Calculated properties

Calculations on a Si dangling bond (backed by three Si, a centre of the Pb family) with N in place of the Si (charge 0; 1.2 Å into the Si0.75Ge0.25 from the interface; nearest its centre are N at 0.0 Å, Si at 1.8 Å and Si at 1.8 Å) in a stack of SiO2/strained-Si0.75Ge0.25(110) (in-plane lattice constant of Si) with PBEsol on HSE06 geometries (remark: atoms' shifts narrowly missed their lab check; one small model of the interface) yield a defect-induced Ge 2p core-level binding-energy shift without final-state effects, for an individual atom 3.7 Å from the defect centre of 0.04 eV, a mean initial-state Si 2p core-electron binding energy shift (ΔCEBE) induced by the defect on 2 atoms lying 3.8 Å from its centre of 0.26 eV, a defect-induced O 1s core-level binding-energy shift without final-state effects, for an individual atom 3.9 Å from the defect centre of -0.04 eV, a defect-induced O 1s XPS binding energy shift in the initial-state approximation for the one atom of the lower-valued of 2 types located 4.0 Å from the center of the defect of -0.28 eV, a defect-induced ΔE_B(O 1s) (initial state, one atom 4.0 Å from the defect center, higher of 2 distinct values there) of -0.01 eV and a defect-induced Si 2p core-level binding-energy shift without final-state effects, for an individual atom 4.1 Å from the defect centre of -0.01 eV.

With PBEsol on HSE06 geometries, we obtain for a Ge dangling bond (backed by three Ge) with added F (charge 0; 0.1 Å into the amorphous Al2O3 from the interface; nearest its centre are F at 1.0 Å, Ge at 1.0 Å and O at 2.0 Å) in a stack of Al2O3 layer on the (001) surface of germanium (remark: atoms' shifts narrowly missed their lab check; one small model of the interface; includes a wider rearrangement of the stack) a defect-induced Ge 2p core-level binding-energy shift without final-state effects, for an individual atom 4.1 Å from the defect centre of 0.05 eV, a defect-induced O 1s core-level binding-energy shift without final-state effects, for an individual atom 4.2 Å from the defect centre of -0.05 eV, a defect-induced Ge 2p core-level binding-energy shift without final-state effects, for an individual atom 4.2 Å from the defect centre of -0.16 eV, a defect-induced O 1s XPS binding energy shift in the initial-state approximation for the one atom of the lower-valued of 2 types located 4.4 Å from the center of the defect of -0.41 eV, a defect-induced ΔE_B(O 1s) (initial state, one atom 4.4 Å from the defect center, higher of 2 distinct values there) of 0.01 eV and a defect-induced Ge 2p core-level binding-energy shift without final-state effects, for an individual atom 4.4 Å from the defect centre of 0.09 eV.